Computed values

According to r²SCAN, tetragonal SrMgBiSb (space group P4/nmm) has a median-to-maximum ratio of the plasma frequencies along the three principal axes of 1.

According to r²SCAN, tetragonal BaMgSi (space group P4/nmm) (remark: only rough, in a semimetal) has a median-to-maximum ratio of the plasma frequencies along the three principal axes of 1.

At the r²SCAN level, tetragonal GaSb<sub>2</sub>O<sub>6</sub> (space group P4<sub>2</sub>/mnm) shows a median-to-maximum ratio of the plasma frequencies along the three principal axes of 1, an average interband ε<sub>2</sub> from 800 to 2500 nm of 1.0, a spectrally averaged (700–1350 nm) volume-normalised absorption of a small nanosphere in water of 26.7 μm² per μm³ and a spectrally averaged (400–700 nm) volume-normalised absorption of a small nanosphere in water of 3.3 μm² per μm³.

At the r²SCAN level, cubic RbMoO<sub>3</sub> (space group Pm-3m) shows a median-to-maximum ratio of the plasma frequencies along the three principal axes of 1 and a CIELAB a* − b* of 74.

According to r²SCAN, Y3AlC (space group Pm-3m) (remark: only rough, in a semimetal) has a median-to-maximum ratio of the plasma frequencies along the three principal axes of 1.

At the r²SCAN level, cubic Li<sub>2</sub>CuSn (space group F-43m) shows a median-to-maximum ratio of the plasma frequencies along the three principal axes of 1.

At the r²SCAN+rVV10 level, rhombohedral LuHI (space group R-3m) (remark: only rough, in a semimetal) shows a median-to-maximum ratio of the plasma frequencies along the three principal axes of 1.

According to r²SCAN, trigonal K<sub>3</sub>NaB<sub>3</sub>N<sub>3</sub> (space group P3) has a median-to-maximum ratio of the plasma frequencies along the three principal axes of 1.

At the r²SCAN level, ScTaN2 (space group P63/mmc) (remark: only rough, in a semimetal) shows a median-to-maximum ratio of the plasma frequencies along the three principal axes of 1.

At the r²SCAN+rVV10 level, tetragonal YSeS (space group P4/nmm) shows a median-to-maximum ratio of the plasma frequencies along the three principal axes of 1.

According to r²SCAN+rVV10, trigonal Ag<sub>5</sub>HgSbO<sub>6</sub> (space group P-31c) (remark: only rough, in a semimetal) has a median-to-maximum ratio of the plasma frequencies along the three principal axes of 1.

At the r²SCAN level, rhombohedral Cu<sub>3</sub>ZnS<sub>8</sub> (space group R-3) shows a median-to-maximum ratio of the plasma frequencies along the three principal axes of 1, an average interband ε<sub>2</sub> from 800 to 2500 nm of 9.6, a spectrally averaged (700–1350 nm) volume-normalised absorption of a small nanosphere in water of 24.1 μm² per μm³ and a spectrally averaged (400–700 nm) volume-normalised absorption of a small nanosphere in water of 7.7 μm² per μm³.

At the r²SCAN+rVV10 level, Li3SbTe8 (space group I4/mmm) shows a median-to-maximum ratio of the plasma frequencies along the three principal axes of 1.

According to r²SCAN, cubic MgAlB (space group F-43m) (remark: only rough, in a semimetal) has a median-to-maximum ratio of the plasma frequencies along the three principal axes of 1.

At the r²SCAN level, Li2ZnAl (space group F-43m) shows a median-to-maximum ratio of the plasma frequencies along the three principal axes of 1.